{"compound": "Zr5Rh2Pt", "space_group": "Fmmm", "system": "Ag substituting for Rh, 1 in 8", "method": "SevenNet-0 (machine-learned potential)", "remark": "doubtful: it relaxed to a cell whose proportions differ from the given one's by over 8%", "substitution energy [eV]": 1.55}
{"compound": "spinel Cu2GeO4", "space_group": "I41/amd", "method": "PBEsol+U", "calculated widest gap near the Fermi level [eV]": 1.371, "calculated gap between filled and empty levels [eV]": 1.371}
{"compound": "In2SSe2", "system": "Te substituting for Se (site 1 of 2) in a sheet, 1 in 8", "method": "LAK", "electron affinity [eV]": 4.23}
{"compound": "cubic CoGaSc2(110)", "space_group": "Fm-3m", "system": "9.0 Å slab", "method": "PBEsol", "remark": "not the ground state", "net magnetic moment [μB per atom]": 0.00}
{"compound": "monoclinic MnS3Zr", "space_group": "P21/m", "method": "PBEsol", "shortest distance between two atoms [Å]": 2.383}
{"compound": "tetragonal Al2Rh2Sr(100)", "space_group": "P4/nmm", "system": "4.3 Å slab", "method": "PET-OMat-S (machine-learned potential)", "surface energy [J/m²]": 1.00}
{"compound": "monoclinic Al3As2InSb2", "space_group": "Cm", "system": "Ga replacing In (Ga_In), sublattice concentration 1/4", "method": "vdW-DF", "remark": "doubtful: it includes the strain energy of another functional's geometry", "substitution energy [eV]": -0.21}
{"compound": "TiZn3", "space_group": "P63/mmc", "method": "N12-SX", "density of states within about 0.2 eV of the Fermi level [states/eV per atom]": 0.324}
{"compound": "MgAgF4", "space_group": "P21/c", "system": "neutral Mg-on-Ag antisite, 24-atom cell", "method": "HSE06", "density of states within about 0.4 eV of the Fermi level [states/eV per atom]": 0.169}
{"compound": "triclinic CdPbSnTe3", "space_group": "P1", "system": "neutral Pb-on-Te antisite (Pb_Te) (next to 3 Cd, 2 Pb and 1 Sn), 36-atom supercell, elemental reference states", "method": "BEEF-vdW", "remark": "doubtful: it includes the strain energy of another functional's geometry", "formation energy [eV]": 1.60}
{"compound": "tetragonal Al4As3GaSb2", "space_group": "I-4m2", "system": "neutral Sb-on-Al antisite (Sb_Al) (site 2 of 2), 30-atom host supercell", "method": "LDA", "calculated widest gap near the Fermi level [eV]": 0.264, "calculated gap between filled and empty levels [eV]": 0.027}
{"compound": "hexagonal AlCaMg(10-10)", "space_group": "P-62m", "system": "6.8 Å slab", "method": "HSE03", "work function [eV]": 2.92}